compound	symmetry	method	volume [Å³/atom]
CaRu2Al3	P4/mmm	rev-vdW-DF2	16.5
cristobalite-type PNO	I2_12_12_1	PBEsol+D3(BJ)	12.1
BaO (barium monoxide)	P6_3/mmc	rev-vdW-DF2	25.8
Sr2ScIn3O8	Cm	DFT (PBEsol)	13.1